DFT results

According to PBEsol, the band of the bend of NH bonded to two Si (the 3rd highest in wavenumber of 4 such; one mode per cell) at the reacting site after the step N-H* + Si(nPr)Cl3 → N-Si(nPr)Cl2* + HCl on β-Si3N4(0001) with 6.0 NH2 and 6.0 NH per nm² (1.5 nm² cell) (remark: not checked against measurements; the product may have lower forms) has an integrated IR absorption intensity per cell, polarised along the surface normal of 5.3 km/mol.
According to rev-vdW-DF2, the band of the bend of GeH bonded to three Si (2 modes per cell) at the reacting site before the step H* + H* → H2(g) (at the two atoms of one dimer (Si-H and Ge-H)) on otherwise clean Si(001)-2×1 (2.4 nm² cell) (remark: not checked against measurements) has an integrated IR absorption intensity per cell, polarised along the surface normal of 0.1 km/mol.
According to PBEsol, the band of the O-H stretch of weakly hydrogen-bonded OH bonded to Si (one mode per cell) at the reacting site before the step O-H* + Si(nPr)Cl3 → O-SiCl3* + C3H8 on (101) surface of α-cristobalite SiO2 with 4.9 Q³ silanols/nm² (1.6 nm² per periodic cell) (remark: not checked against measurements; rough, from few k-points) has a per-cell infrared absorption intensity summed over x and y in the surface plane of 540 km/mol.
According to PBEsol, the band of the skeletal bend at Hf bonded to five O (mixed with the Hf-O stretch of O bonded to two Hf; skeletal bend at Hf bonded to seven O; the higher in wavenumber of 2 such; one mode per cell) at the reacting site after the step O-H* + Hf(OMe)4 → O-Hf(OMe)3* + MeOH on hydroxylated m-HfO2(-111) with 2.3 terminal and 2.3 bridging OH groups per nm² (1.3 nm² per periodic cell) (remark: not checked against measurements; the product may have lower forms) has an integrated IR absorption intensity per cell, polarised along the surface normal of 27 km/mol.
According to PBEsol, the band of the Si-H stretch of SiH bonded to Ge (mixed with the Ge-H stretch of GeH bonded to three Ge; one mode per cell) at the reacting site after the step SiH3* → SiH* + H2(g) (at two bonded surface atoms (Ge-SiH3 and Ge-H)) on Ge(110) with adsorbed H covering the rest of the surface (1.4 nm² per periodic cell) (remark: not checked against measurements; the product may have lower forms) has an integrated IR absorption intensity per cell, polarised along the surface normal of 3.3 km/mol.